r2SCAN run on Ce2RhIr (space group P21/m), 193Ir Mössbauer spectrum finished: Ir Mössbauer ΔE_Q = -4.85 mm/s, main component V_zz of the EFG tensor at Ir = -30.6 ×10²¹ V/m², η_Q(Ir) = 0.40
r2SCAN run on GaIrBa6 (space group Pm) finished: main component V_zz of the EFG tensor at Ir = 31.7 ×10²¹ V/m², η_Q(Ir) = 0.34, absolute value of eQV_zz/h at the iridium nucleus = 625 MHz, highest Ir NQR frequency = 318 MHz
r2SCAN+rVV10 with HSE06 band edges run on P3221 SiO2(10-10) on R-3 ZnPtF6(01-12) finished: hole barrier from SiO2 into ZnPtF6 = -0.14 eV, electron barrier from ZnPtF6 into SiO2 = 3.45 eV
r2SCAN + SOC run on lithium monophosphide (LiP) (space group P2_1/c), n-type carriers (remark: The undoped crystal's own electrons and holes change the coefficient by 10 μV/K or more up to 10¹⁸ per cm³ at 900 K, and the second set's often at heavier doping and lower temperature too. Those values hang on the gap, and on giving electrons and holes the same relaxation time. r2SCAN usually makes a gap too narrow. HSE06 gives these bands a gap of 1.49 eV) finished: maximum power factor divided by relaxation time at 300 K = 7.9 ×10¹⁰ W/(m K² s), maximum power factor divided by relaxation time at 600 K = 23 ×10¹⁰ W/(m K² s), maximum power factor divided by relaxation time at 900 K = 39 ×10¹⁰ W/(m K² s)
HSE06 + SOC run on In0.3125Al0.6875As0.3125P0.6875/AlAs on GaAs(110) finished: electron barrier from In0.3125Al0.6875As0.3125P0.6875 into AlAs = -0.023 eV
r2SCAN run on LaCo13 (space group Fm-3c) finished: first (lowest) plasmon energy = 9.48 eV
r2SCAN with HSE06 band edges run on MgCdO2 (space group R3m), O vacancy, site 3a at 0 0 0.89 (remark: further charges may be stable) finished: transition level ε(+2/+1) measured from the VBM = 0.85 eV
r2SCAN+rVV10 run on IrPtTe6 (space group R-3), Mössbauer signal from 193Ir nuclei finished: Ir Mössbauer ΔE_Q = -0.52 mm/s, main component V_zz of the EFG tensor at Ir = -3.40 ×10²¹ V/m², η_Q(Ir) = 0.00
r2SCAN+U+rVV10 run on Mo2SbO8 (space group C2/m) finished: V/N = 13 A^3/atom
r2SCAN + SOC run on Pt9FeTi2 (space group P4/mmm) finished: magneto-crystalline anisotropy energy density K_MCA = 0.22 MJ/m³, magnetocrystalline energy = 0.25 meV per magnetic atom
r2SCAN run on SrAg2F8 (space group I422) finished: Ag RMS displacement per axis at 298 K = 0.124 Å, Sr RMS displacement per axis at 298 K = 0.120 Å, F RMS displacement per axis at 298 K = 0.175 Å
r2SCAN run on Al2IrV (space group P4/mmm), Mössbauer signal from 193Ir nuclei finished: Ir Mössbauer ΔE_Q = 0.49 mm/s, main component V_zz of the EFG tensor at Ir = 3.18 ×10²¹ V/m², η_Q(Ir) = 0.00
r2SCAN+rVV10 run on Au2RbCs3Sb2 (space group Pm) finished: absolute value of eQV_zz/h at the gold nucleus = 681 MHz, highest Au NQR frequency = 342 MHz
vdW-DF2 run on Li (space group Im-3m) finished: longitudinal sound velocity = 5.87 km s⁻¹, shear wave velocity = 2.70 km s⁻¹, T_Debye = 290 K [measured: longitudinal speed of sound 6030 m/s, or 6.03 km/s (bcc, 293 K), transverse speed of sound 2820 m/s (at 12 MHz), Debye temperature 335 K (calorimetric)]
r2SCAN+U run on MnMgP4O12 (space group C2/c), temperature: 300 K finished: heat-capacity-weighted anharmonic phonon linewidth as a percentage of frequency = 2.6
r2SCAN run on Al4AuPd3 (space group R3) finished: main component V_zz of the EFG tensor at Au = -2.11 ×10²¹ V/m², η_Q(Au) = 0.00
r2SCAN run on MnN (space group P63/mmc) finished: resistivity × MFP, worst axis = 20.7 ×10⁻¹⁶ Ω m²
r2SCAN run on SnAl2Y5 (space group I4/mcm) finished: number of electrons per f.u. not assigned to any atom = 0.12
G₀W₀@r2SCAN, plus r2SCAN's shift by spin-orbit coupling run on iridarsenite (iridium diarsenide), at the r2SCAN geometry finished: calculated minimum direct band gap = 1.37 eV
r2SCAN run on MnMg2N2 (space group C2/m) finished: magnon velocity (minimum) = 18 km s⁻¹
r2SCAN run on In2AuBa8 (space group C2/m) finished: cohesive energy (E_coh) = 2.62 eV/atom, total DOS at the Fermi energy = 0.64 per eV per atom, band-structure Sommerfeld coefficient γ_band = 16.5 mJ/(mol K²), mass density = 5.11 g/cm³
r2SCAN+rVV10 run on GdNHBr (space group P63mc) finished: Gd RMS displacement per axis at 298 K = 0.089 Å, N RMS displacement per axis at 298 K = 0.092 Å, H RMS displacement per axis at 298 K = 0.176 Å, Br RMS displacement per axis at 298 K = 0.105 Å
r2SCAN + SOC run on scheelite-type gadolinium orthovanadate finished: magneto-crystalline anisotropy energy density K_MCA = -0.036 MJ/m³, magnetocrystalline energy = -0.016 meV per magnetic atom
r2SCAN run on Ir2MnNa2S6 (space group C2/m), Mössbauer signal from 193Ir nuclei finished: Ir Mössbauer ΔE_Q = 1.10 mm/s, main component V_zz of the EFG tensor at Ir = 7.06 ×10²¹ V/m², η_Q(Ir) = 0.28